DFT results

PBE0-D3(BJ) on r2SCAN+rVV10 geometries run on amorphous Si4O5N2, reaction Si-O + HBr → Si-Br + H-O of one molecule with one Si-O bond, at one 1.62 Å bond picked for a low transition state, with the attacked Si bonded to 2 O and 2 N, and the leaving O to 2 Si at an angle of 132° to the bond (remark: a learned potential made the glass) finished: calculated gamma-point energy gap of the simulation cell before exposure to the molecule = 6.73 eV, calculated cell bandgap at the Γ point with the molecule adjacent, prior to reaction = 6.70 eV
r2SCAN+rVV10 run on Zn₂SiO₄ in the amorphous state, reaction Si-O + H2 → Si-H + H-O of one molecule with one Si-O bond, at one 1.6 Å bond between the attacked Si (bonded to 4 O) and the leaving O (bonded to 1 Si and 1 Zn, bond angle 109°), selected for its low transition state (remark: a learned potential made the glass) finished: calculated gamma-point energy gap of the simulation cell before exposure to the molecule = 2.72 eV, calculated cell bandgap at the Γ point with the molecule adjacent, prior to reaction = 2.83 eV
PBE0-D3(BJ) on r2SCAN+rVV10 geometries run on amorphous LaAlO3, reaction Al-O + CH3OH → Al-OCH3 + H-O of one molecule with one Al-O bond, at one 1.78 Å bond picked for a low transition state and for a low product, with the attacked Al bonded to 4 O, and the leaving O to 3 Al and 1 La at angles of 91°, 92° and 175° to the bond (remark: a learned potential made the glass) finished: calculated gamma-point energy gap of the simulation cell before exposure to the molecule = 6.04 eV, calculated cell bandgap at the Γ point with the molecule adjacent, prior to reaction = 6.09 eV
PBE0-D3(BJ) on r2SCAN+rVV10 geometries run on CaMgSi₂O₆ in the amorphous state, reaction Si-O + NH3 → Si-NH2 + H-O of one molecule with one Si-O bond, at one 1.62 Å bond picked for a low transition state, with the attacked Si bonded to 4 O, and the leaving O to 1 Si, 2 Mg and 1 Ca at angles of 77°, 96° and 147° to the bond (remark: a learned potential made the glass) finished: calculated gamma-point energy gap of the simulation cell before exposure to the molecule = 6.39 eV, calculated cell bandgap at the Γ point with the molecule adjacent, prior to reaction = 6.43 eV
PBE0-D3(BJ) on r2SCAN+rVV10 geometries run on Si₂N₂O in the amorphous state, reaction Si-N + HCl → Si-Cl + H-N of one molecule with one Si-N bond, single site selected for low ETS, d(Si–N) = 1.72 Å, attacked Si bonded to 1 O + 3 N, leaving N to 3 Si, ∠Si–N–Si = 87° and 122° from this bond (remark: a learned potential made the glass; the highest of 2 saddles; the attacked bond doesn't fully break) finished: calculated Eg(Γ) at the transition state = 4.96 eV
PBE0-D3(BJ) on r2SCAN+rVV10 geometries run on La₂O₃ in the amorphous state, reaction La-O + CH3OH → La-OCH3 + H-O of one molecule with one La-O bond, attack at the La of one LaO7 unit, on a typical 2.48 Å bond whose leaving O is shared by 4 La at 93°, 98° and 103° to it (remark: a learned potential made the glass) finished: calculated gamma-point energy gap of the simulation cell before exposure to the molecule = 5.51 eV
PBE0-D3(BJ) on r2SCAN+rVV10 geometries run on GeSe₂ in the amorphous state, reaction Ge-Se + H2 → Ge-H + H-Se of one molecule with one Ge-Se bond, one representative site, d(Ge–Se) = 2.38 Å, ∠Ge–Se–Ge = 80°, attacked Ge bound to 4 Se, leaving Se to 2 Ge (remark: a learned potential made the glass) finished: calculated gamma-point energy gap of the simulation cell before exposure to the molecule = 2.39 eV, calculated cell bandgap at the Γ point with the molecule adjacent, prior to reaction = 2.40 eV, calculated Eg(Γ) at the transition state = 2.32 eV, calculated HOMO–LUMO gap of the product cell at Γ = 2.41 eV
r2SCAN+rVV10 run on HfO₂ in the amorphous state, reaction Hf-O + H2S → Hf-SH + H-O of one molecule with one Hf-O bond, attack at the Hf of one HfO8 unit, on a typical 2.28 Å bond whose leaving O is shared by 4 Hf at 90°, 97° and 100° to it (remark: a learned potential made the glass; the molecule falls apart with no barrier) finished: calculated HOMO–LUMO gap of the product cell at Γ = 4.09 eV
PBE0-D3(BJ) on r2SCAN+rVV10 geometries run on GeS₂ in the amorphous state, reaction Ge-S + NH3 → Ge-NH2 + H-S of one molecule with one Ge-S bond, site selected for a low-lying product state, Ge–S distance 2.42 Å, first shell of 2 S for the attacked Ge and 2 Ge for the leaving S, Ge–S–Ge = 89° (remark: a learned potential made the glass; the highest of 2 saddles) finished: calculated Eg(Γ) at the transition state = 3.11 eV
PBE0-D3(BJ) on r2SCAN+rVV10 geometries run on hydrogenated amorphous carbon (a-C:H) with 36% H (modelled as C96H54), reaction C=C + HCl → C(Cl)-CH of one molecule with one C=C bond, at one 1.37 Å bond picked for a low product, with the attacked C bonded to 1 H and 2 C, and the double bond's other C to 3 C at angles of 108° and 127° to the bond (remark: the glass is a bond-switching model) finished: calculated gamma-point energy gap of the simulation cell before exposure to the molecule = 3.67 eV, calculated HOMO–LUMO gap of the product cell at Γ = 3.60 eV
r2SCAN+rVV10 run on SnO₂ in the amorphous state, reaction Sn-O + HBr → Sn-Br + H-O of one molecule with one Sn-O bond, site selected for a low-lying product state, Sn–O distance 1.98 Å, first shell of 6 O for the attacked Sn and 2 Sn for the leaving O, Sn–O–Sn = 125° (remark: a learned potential made the glass; the molecule falls apart with no barrier) finished: calculated HOMO–LUMO gap of the product cell at Γ = 1.05 eV
r2SCAN+rVV10 run on Ta₂O₅ in the amorphous state, reaction Ta-O + HBr → Ta-Br + H-O of one molecule with one Ta-O bond, for one representative 1.9 Å Ta–O bond, attacked Ta coordinated by 6 O, leaving O by 3 Ta, at 125° and 140° to the breaking bond (remark: a learned potential made the glass; the molecule splits at another bond first; the attacked bond doesn't fully break) finished: calculated HOMO–LUMO gap of the product cell at Γ = 3.35 eV
PBE0-D3(BJ) on r2SCAN+rVV10 geometries run on SiOCN (amorphous, 11 at% H, model formula Si₄₀O₄₀N₁₈C₁₀H₁₄), reaction Si-C + CH3OH → Si-OCH3 + H-C of one molecule with one Si-C bond, representative scissile bond of 1.84 Å, attacked Si center bearing 1 O and 3 C, departing C bearing 2 H and 2 Si, angled 105°, 109° and 114° from that bond (remark: the glass is a bond-switching model) finished: calculated gamma-point energy gap of the simulation cell before exposure to the molecule = 6.46 eV, calculated cell bandgap at the Γ point with the molecule adjacent, prior to reaction = 6.43 eV, calculated Eg(Γ) at the transition state = 6.25 eV, calculated HOMO–LUMO gap of the product cell at Γ = 6.44 eV
r2SCAN+rVV10 run on ZrO₂ in the amorphous state, reaction Zr-O + H2S → Zr-SH + H-O of one molecule with one Zr-O bond, for one representative 2.18 Å Zr–O bond, attacked Zr coordinated by 7 O, leaving O by 3 Zr, at 102° and 103° to the breaking bond (remark: a learned potential made the glass; the attacked bond doesn't fully break; a higher saddle may lie on the way) finished: calculated Eg(Γ) at the transition state = 3.88 eV
PBE0-D3(BJ) on r2SCAN+rVV10 geometries run on MgSiO₃ in the amorphous state, reaction Si-O + HCl → Si-Cl + H-O of one molecule with one Si-O bond, for cleavage of one typical Si–O bond of length 1.62 Å, Si center bound to 4 O, departing O bound to 1 Si and 2 Mg, angles at O of 97° and 129° to the bond (remark: a learned potential made the glass) finished: calculated gamma-point energy gap of the simulation cell before exposure to the molecule = 6.43 eV
PBE0-D3(BJ) on r2SCAN+rVV10 geometries run on amorphous La2Si2O7, reaction Si-O + CH3OH → Si-OCH3 + H-O of one molecule with one Si-O bond, at one 1.64 Å bond picked as typical, with the attacked Si bonded to 4 O, and the leaving O to 1 Si and 2 La at angles of 95° and 118° to the bond (remark: a learned potential made the glass) finished: calculated gamma-point energy gap of the simulation cell before exposure to the molecule = 6.96 eV
r2SCAN+rVV10 run on SrTiO₃ in the amorphous state, reaction Ti-O + HCl → Ti-Cl + H-O of one molecule with one Ti-O bond, for one 1.8 Å bond taken as typical, with O (coordinated to 1 Ti and 3 Sr, at 109°, 114° and 124° to the bond) displaced from the attacked Ti (4-fold coordinated by O) (remark: a learned potential made the glass) finished: calculated gamma-point energy gap of the simulation cell before exposure to the molecule = 3.28 eV
r2SCAN+rVV10 run on borosilicate glass with four B to 15 Si (modelled as Si30B8O72), reaction B-O + H2 → B-H + H-O of one molecule with one B-O bond, at one 1.36 Å bond picked as typical, with the attacked B bonded to 3 O, and the leaving O to 1 B and 1 Si at an angle of 125° to the bond (remark: the glass is a bond-switching model; the attacked bond doesn't fully break) finished: calculated Eg(Γ) at the transition state = 5.99 eV, calculated HOMO–LUMO gap of the product cell at Γ = 5.46 eV
PBE0-D3(BJ) on r2SCAN+rVV10 geometries run on glassy phosphosilicate network of composition Si₃₂P₄O₇₄ with 0.125 P atoms per Si, reaction P-O + CH3OH → P-OCH3 + H-O of one molecule with one P-O bond, at one 1.59 Å bond between the attacked P (bonded to 4 O) and the leaving O (bonded to 1 P and 1 Si, bond angle 136°), selected for its low transition state (remark: the glass is a bond-switching model; the highest of 2 saddles; the H passes by way of another atom; a higher saddle may lie on the way) finished: calculated Eg(Γ) at the transition state = 6.70 eV
PBE0-D3(BJ) on r2SCAN+rVV10 geometries run on HfAl₂O₅ in the amorphous state, reaction Al-O + H2 → Al-H + H-O of one molecule with one Al-O bond, for one representative 1.82 Å Al–O bond, attacked Al coordinated by 5 O, leaving O by 3 Al, at 98° and 132° to the breaking bond (remark: a learned potential made the glass; the attacked bond doesn't fully break) finished: calculated Eg(Γ) at the transition state = 6.18 eV, calculated HOMO–LUMO gap of the product cell at Γ = 6.18 eV
r2SCAN+rVV10 run on amorphous SiO2 of ordinary density, built by bond switching, reaction Si-O + HBr → Si-Br + H-O of one molecule with one Si-O bond, at one 1.6 Å bond picked as typical, with the attacked Si bonded to 4 O, and the leaving O to 2 Si at an angle of 155° to the bond (remark: the glass is a bond-switching model) finished: calculated gamma-point energy gap of the simulation cell before exposure to the molecule = 6.28 eV, calculated cell bandgap at the Γ point with the molecule adjacent, prior to reaction = 5.55 eV
PBE0-D3(BJ) on r2SCAN+rVV10 geometries run on Si₂₈B₆P₄O₇₅ model of BPSG with three B and two P for every 14 Si, reaction Si-O + HBr → Si-Br + H-O of one molecule with one Si-O bond, one representative site, d(Si–O) = 1.62 Å, ∠Si–O–Si = 142°, attacked Si bound to 4 O, leaving O to 2 Si (remark: the glass is a bond-switching model) finished: calculated gamma-point energy gap of the simulation cell before exposure to the molecule = 7.73 eV, calculated cell bandgap at the Γ point with the molecule adjacent, prior to reaction = 6.82 eV
PBE0-D3(BJ) on r2SCAN+rVV10 geometries run on x = 1.75 composition of a-SiOₓ modeled by Si₄₀O₇₀, reaction Si-O + HBr → Si-Br + H-O of one molecule with one Si-O bond, site selected for a low-lying product state, Si–O distance 1.64 Å, first shell of 4 O for the attacked Si and 2 Si for the leaving O, Si–O–Si = 128° (remark: the glass is a bond-switching model) finished: calculated gamma-point energy gap of the simulation cell before exposure to the molecule = 6.75 eV, calculated cell bandgap at the Γ point with the molecule adjacent, prior to reaction = 6.75 eV, calculated HOMO–LUMO gap of the product cell at Γ = 6.81 eV
PBE0-D3(BJ) on r2SCAN+rVV10 geometries run on GeSe in the amorphous state, reaction Ge-Ge + H2S → Ge-SH + H-Ge of one molecule with one Ge-Ge bond, one scissile bond of 2.59 Å chosen for a low-energy transition state, 3 Se and 1 Ge around the attacked Ge, 2 Se and 2 Ge around the leaving Ge at 95°, 100° and 168° to the scissile bond (remark: a learned potential made the glass; a higher saddle may lie on the way) finished: calculated Eg(Γ) at the transition state = 1.90 eV
PBE0-D3(BJ) on r2SCAN+rVV10 geometries run on amorphous In2O3, reaction In-O + HBr → In-Br + H-O of one molecule with one In-O bond, at one 2.24 Å bond picked as typical, with the attacked In bonded to 6 O, and the leaving O to 4 In at angles of 90°, 110° and 167° to the bond (remark: a learned potential made the glass) finished: calculated gamma-point energy gap of the simulation cell before exposure to the molecule = 2.84 eV
PBE0-D3(BJ) on r2SCAN+rVV10 geometries run on silicon-rich hydrogenated amorphous silicon nitride (SiN:H) with 13% H (modelled as Si52N56H16), reaction Si-N + HCl → Si-Cl + H-N of one molecule with one Si-N bond, at one 1.71 Å bond picked as typical, with the attacked Si bonded to 4 N, and the leaving N to 3 Si at angles of 105° and 117° to the bond (remark: the glass is a bond-switching model) finished: calculated gamma-point energy gap of the simulation cell before exposure to the molecule = 3.99 eV, calculated cell bandgap at the Γ point with the molecule adjacent, prior to reaction = 3.97 eV
PBE0-D3(BJ) on r2SCAN+rVV10 geometries run on amorphous ZnSnO3, reaction Zn-O + H2O → Zn-OH + H-O of one molecule with one Zn-O bond, at one 1.99 Å bond picked as typical, with the attacked Zn bonded to 4 O, and the leaving O to 4 Zn at angles of 90°, 109° and 113° to the bond (remark: a learned potential made the glass) finished: calculated gamma-point energy gap of the simulation cell before exposure to the molecule = 3.16 eV, calculated cell bandgap at the Γ point with the molecule adjacent, prior to reaction = 3.10 eV, calculated Eg(Γ) at the transition state = 2.95 eV
PBE0-D3(BJ) on r2SCAN+rVV10 geometries run on hydrogenated amorphous silicon carbonitride (SiCN:H) with 21% H (modelled as Si46N32C26H28), reaction Si-H + HBr → Si-Br + H2 of one molecule with one Si-H bond, at one 1.49 Å bond picked for a low transition state, with the attacked Si bonded to H at 1.49, N at 1.77, C at 2.01 and C at 2.08 Å, and the leaving H to 1 Si (remark: the glass is a bond-switching model; this glass's gap and easiest reactions may be those of defects; the molecule splits at another bond first) finished: calculated HOMO–LUMO gap of the product cell at Γ = 3.16 eV